First-principles data

r2SCAN+U+rVV10 run on hexagonal Br9 K3 Mo2 (P63/m) (remark: without LO-TO splitting) finished: top zone-centre optical mode = 251 cm^-1
r2SCAN run on monoclinic Ba1 O3 S1 (Pm) (remark: without LO-TO splitting) finished: top zone-centre optical mode = 961 cm^-1
r2SCAN run on tetragonal Ge1 Hf3 (P42/n) (remark: without LO-TO splitting) finished: top zone-centre optical mode = 229 cm^-1
r2SCAN+U run on tetragonal In1 Mg1 Mn1 O4 (P4122) (remark: without LO-TO splitting) finished: top zone-centre optical mode = 635 cm^-1
r2SCAN+U run on rhombohedral K2 Mn1 O11 U3 (R-3c) (remark: without LO-TO splitting) finished: top zone-centre optical mode = 815 cm^-1
r2SCAN run on orthorhombic Bi1 Ca2 Nb1 O6 (Cmc21) (remark: without LO-TO splitting) finished: top zone-centre optical mode = 842 cm^-1
r2SCAN run on tetragonal Bi2 O3 (P42/nmc) (remark: has imaginary modes; without LO-TO splitting) finished: top zone-centre optical mode = 652 cm^-1
r2SCAN run on Ag2SO4 (I-42m) (remark: without LO-TO splitting) finished: top zone-centre optical mode = 1055 cm^-1
r2SCAN run on orthorhombic O5 Sr2 W1 (Pnma) (remark: has imaginary modes; without LO-TO splitting) finished: top zone-centre optical mode = 871 cm^-1
r2SCAN run on monoclinic Ir1 P1 Sb1 (P21/c) (remark: without LO-TO splitting) finished: top zone-centre optical mode = 461 cm^-1
r2SCAN run on cubic Ag3 F1 O4 Se1 (P-43m) (remark: without LO-TO splitting) finished: top zone-centre optical mode = 813 cm^-1
r2SCAN run on orthorhombic MgH4C4O6 (I222) (remark: without LO-TO splitting) finished: top zone-centre optical mode = 3529 cm^-1